Task: estimate the HSE06 result for the Sn_Si-N_Si complex in diamond cubic silicon (Fd-3m, no. 227) (charge 0, spin 1/2, about C3v symmetry, nucleus: Si with 1 N at 1.87 Å and 3 Si at 2.36 to 2.43 Å, 3.61 Å from the atom with the most spin, mean of 3 alike) (remark: the isotropic part lacks core polarization).
Answer: isotropic ²⁹Si hyperfine parameter A_iso 4.84 MHz and ²⁹Si dipolar hyperfine coupling T (A∥ = a_iso + 2T) -1.71 MHz